| Formula | System | Method | Bond length from Ga to the ligand's phosphoryl O [Å] | Ga–OH bond length [Å] | Shortest Ga–OH2 bond length [Å] | Longest Ga–water bond distance [Å] |
|---|---|---|---|---|---|---|
| [Ga(H₂PO₄)(OH)(H₂O)₄]⁺ dissolved in water | octahedral, singlet, ligand bound by 1 phosphoryl O, protonated at phosphoryl O ×2; ligand, in any protonation state: phosphate | B3LYP-D4/C-PCM with no outer waters | 1.938 | 1.854 | 2.041 | 2.080 |